Calculated properties

Calculations on MgZn4O5 (C2/m, #12) (-0.5% isotropic strain within the (001) plane) with MACE-MPA-0+D3(BJ) (machine-learned potential) yield a ΔE vs. the undeformed cell of 0.446 meV per atom and an average in-plane stress (tensile positive) of -1.460 GPa.
With HSE06@PBE, we obtain for a 2D form of GeSb2S2Te2 (-1.6% equibiaxial in-plane strain) (remark: doubtful) an IP of 6.48 eV.
Calculations on HfNb3O8 (Pmmm, #47) (+0.8% isotropic strain within the (001) plane) with MACE-MPA-0 (machine-learned potential) yield a ΔE vs. the undeformed cell of 2.001 meV per atom and an average in-plane stress (tensile positive) of 3.169 GPa.
With DFT-r2SCAN, we obtain for TaNbS5 (Amm2, #38) (remark: doubtful: it includes the strain energy of another functional's geometry) a formation energy per atom of -0.74 eV/atom.
With DFT-PBEsol, we obtain for HfZrSi4 (Amm2, #38) a calculated bandgap energy of 0.00 eV.
With PET-OMat-S (machine-learned potential), we obtain for CdHgSSe (P3m1) a C44 of 13.06 GPa, a Poisson's ratio from the Hill-averaged bulk and shear moduli of 0.356, a longitudinal wave velocity of the polycrystalline aggregate of 3.282 km s⁻¹, a polycrystalline shear wave velocity of 1.550 km s⁻¹ and a θ_D from elastic constants of 170.2 K.
With r2SCAN+rVV10, we obtain for ReAg (Pm-3m, #221) a density of states within about 0.2 eV of the Fermi energy of 0.900 states/eV per atom and a mean magnitude of the group velocity on the Fermi surface of 5.152 10⁵ m/s.
With DFT (LDA), we obtain for AsF5 (arsenic(V) fluoride) (I4/m, #87) a calculated bandgap energy of 3.51 eV.